According to GFN1-xTB (tight binding), B<sub>2</sub>NAs (No. 115) ((001) in-plane biaxial strain of +2%, no out-of-plane cell relaxation) has a calculated electronic band gap of 1.91 eV.